First-principles data

HSE06 hybrid DFT run on a Si vacancy near the interface of amorphous SiO2 on amorphous InGaZnO4, 1.8 Å into the amorphous SiO2 from interface 1 (remark: one site in one model; a metastable level; the defect moves or rebonds away from this site; includes a wider rearrangement of the stack; an unsure charge correction; this method missed its lab check) finished: (-3/-4) charge transition level above the a-InGaZnO₄ VBM = 1.24 eV